amorphous SiO2 with 4.1 OH per nm², band of the Si-O stretch of OH bonded to Si (mixed with the bend of OH bonded to Si; motion of the slab's own bonds; the higher in wavenumber of 2 such; one mode per cell) at the reacting site after the step O-H* + Si(nPr)Cl3 → O-Si(nPr)Cl2* + HCl, 1.5 nm² cell / DFT (PBEsol) (remark: one small patch, and a learned potential made the glass; the product may have lower forms) / mean internuclear distance r of the bonds taking part in the stretch: 1.637 Å
hydroxylated α-Al2O3(0001), with 15.3 bridging OH per nm², band of the Al-O stretch of OH bonded to two Al (3 modes per cell) at the reacting site after the step O-H* + HfBr4 → O-HfBr3* + HBr, 1.4 nm² cell / rev-vdW-DF2 (remark: the product may have lower forms) / mean internuclear distance r of the bonds taking part in the stretch: 1.809 Å
a-InGaZnO4 terminated by OH at an areal density of 6.9 nm⁻², band of the Ga-O stretch of OH bonded to Ga and In (one mode per cell) at the reacting site after the step O-SiH2(NHtBu)* + H2O → O-SiH2(OH)* + tBuNH2 (earlier: SiH2(NHtBu)2 binds at O-H and loses NHtBu as tBuNH2), cell area 1.2 nm² / rev-vdW-DF2 (remark: one small patch, and a learned potential made the glass; the product may have lower forms) / mean internuclear distance r of the bonds taking part in the stretch: 1.900 Å
bare Mo(110), band of the C-H stretch of CH2 bonded to two Mo and N (the higher in wavenumber of 2 such; one mode per cell) at the reacting site after the step NMe2* → MeN=CH2* + H* (earlier: NMe2 is adsorbed alone), 1.1 nm² cell / DFT (PBEsol) (remark: the product may have lower forms) / mean internuclear distance r of the bonds taking part in the stretch: 1.111 Å
uncovered (0001) face of ruthenium, band of the symmetric C-H stretch of CH3 bonded to C (one mode per cell) at the reacting site before the step Et* → CH2=CH2* + H* (earlier: Et is adsorbed alone), cell area 1.0 nm² / DFT (PBEsol) / mean internuclear distance r of the bonds taking part in the stretch: 1.105 Å
hydroxylated (-111)-oriented monoclinic HfO2 surface with 2.3 × 10¹⁴ terminal and 2.3 × 10¹⁴ bridging OH per cm², band of the O-H stretch of OH bonded to Hf (one mode per cell) at the reacting site before the step O-H* + SiH3(NSi2H6) → O-SiH3* + disilazane, cell area 1.3 nm² / DFT (PBEsol) / mean internuclear distance r of the bonds taking part in the stretch: 0.972 Å
uncovered (111) face of iridium, band of the Mo-O stretch of O bonded to Mo (one mode per cell) at the reacting site after the step MoO2Cl* → MoO2* + Cl* (earlier: MoO2Cl2 dissociates at its bond to Cl), cell area 1.0 nm² / rev-vdW-DF2 (remark: the product may have lower forms) / mean internuclear distance r of the bonds taking part in the stretch: 1.706 Å
adsorbate-free InP(110), band of the In-O stretch of O bonded to In and Mo (one mode per cell) at the reacting site after the step MoO2Cl2 → MoO2Cl* + Cl*, cell area 1.5 nm² / DFT (PBEsol) (remark: the product may have lower forms) / mean internuclear distance r of the bonds taking part in the stretch: 2.418 Å
hydroxylated hexagonal La2O3(0001), with 10.0 OH per nm², band of the O-H stretch of OH bonded to three La (2 modes per cell) at the reacting site before the step O-H* + SiMe3(NMe2) → O-SiMe3* + HNMe2, 1.2 nm² cell / DFT (PBEsol) (remark: one of several forms of this termination) / mean internuclear distance r of the bonds taking part in the stretch: 0.971 Å
otherwise H-covered Si(111), band of the antisymmetric Si-H stretch of SiH3 bonded to Si (one mode per cell) at the reacting site after the step Si2H6(g) → Si2H5* + H* (at two neighbouring top atoms (bare Si and bare Si)), 1.2 nm² cell / r2SCAN+rVV10 (remark: the product may have lower forms) / mean internuclear distance r of the bonds taking part in the stretch: 1.484 Å / axial component of the bond's Cartesian interatomic force constant: 16.8 eV/Å²
Si0.5Ge0.5(100)-(2×1):H (one H bonded to each dimer atom), band of the C-H stretch of CH2 bonded to C and N (the higher in wavenumber of 2 such; 2 modes per cell) at the reacting site after the step Si-H* + Hf(NEtMe)4 → Si-Hf(NEtMe)3* + HNEtMe, cell area 1.2 nm² / r2SCAN+rVV10 (remark: one random arrangement of the alloy; the product may have lower forms) / mean internuclear distance r of the bonds taking part in the stretch: 1.096 Å / axial component of the bond's Cartesian interatomic force constant: 28.8 eV/Å²
hydroxylated (-111) surface of monoclinic ZrO2 with 4.5 bridging OH groups per nm², band of the antisymmetric Si-C stretch of CH3 bonded to Si (mixed with the rock of CH3 bonded to Si; 2 modes per cell) at the reacting site after the step O-H* + SiMe3(NMe2) → O-SiMe3* + HNMe2, cell area 1.3 nm² / DFT (PBEsol) (remark: the product may have lower forms) / mean internuclear distance r of the bonds taking part in the stretch: 1.872 Å
2×1-reconstructed (100) face of germanium with one hydrogen atom chemisorbed on every dimer atom, band of the C-C stretch of CH3 bonded to C (mixed with the rock of CH3 bonded to C; N-C stretch of CH2 bonded to C and N; the lower in wavenumber of 2 such; 3 modes per cell) at the reacting site after the step Ge-H* + Hf(NEtMe)4 → Ge-Hf(NEtMe)3* + HNEtMe, cell area 1.3 nm² / r2SCAN+rVV10 (remark: the product may have lower forms) / mean internuclear distance r of the bonds taking part in the stretch: 1.521 Å / axial component of the bond's Cartesian interatomic force constant: 18.5 eV/Å² / relative weight of the specified vibration in the band: 22 %
uncovered (111) face of platinum, band of the Pt-O stretch of O bonded to Mo and Pt (mixed with the skeletal bend at Mo bonded to Cl, two O and three Pt; one mode per cell) at the reacting site after the step MoO2Cl2 → MoO2Cl* + Cl*, cell area 1.1 nm² / r2SCAN+rVV10 (remark: the product may have lower forms) / mean internuclear distance r of the bonds taking part in the stretch: 2.126 Å / axial component of the bond's Cartesian interatomic force constant: 4.4 eV/Å² / relative weight of the specified vibration in the band: 75 %
uncovered (111) face of rhodium, band of the C-C stretch of CH bonded to two C and Co (mixed with the bend of CH bonded to two C and Co; the higher in wavenumber of 2 such; 2 modes per cell) at the reacting site after the step CoCp(CO)2 → Co(C5H5)(CO)* + CO*, cell area 1.0 nm² / rev-vdW-DF2 (remark: the product may have lower forms) / mean internuclear distance r of the bonds taking part in the stretch: 1.432 Å
β-Si3N4(0001) with 6.0 NH2 and 6.0 NH per nm², band of the C-C stretch of CH bonded to two C and Ru (mixed with the bend of CH bonded to two C and Ru; 2 modes per cell) at the reacting site after the step N-H* + Ru(EtCp)(dmpd) → N-Ru(EtCp)* + Hdmpd (dmpd = 2,4-dimethylpentadienyl), 1.5 nm² cell / r2SCAN+rVV10 (remark: the product may have lower forms) / mean internuclear distance r of the bonds taking part in the stretch: 1.437 Å / axial component of the bond's Cartesian interatomic force constant: 27.0 eV/Å² / relative weight of the specified vibration in the band: 56 %
adsorbate-free Si0.25Ge0.75(001)-2×1, band of the antisymmetric B-H stretch of BH2 bonded to Si (one mode per cell) at the reacting site after the step BH3(g) → BH2* + H* (at the two atoms of one dimer (bare Si and bare Si)), cell area 2.5 nm² / r2SCAN+rVV10 (remark: the product may have lower forms) / mean internuclear distance r of the bonds taking part in the stretch: 1.194 Å / axial component of the bond's Cartesian interatomic force constant: 22.1 eV/Å²
bare Cu(110), band of the symmetric Cu-Cl stretch of Cl bonded to two Cu (one mode per cell) at the reacting site after the step MoO2Cl2 → MoO2Cl* + Cl*, 1.1 nm² cell / DFT (PBEsol) (remark: the product may have lower forms) / mean internuclear distance r of the bonds taking part in the stretch: 2.219 Å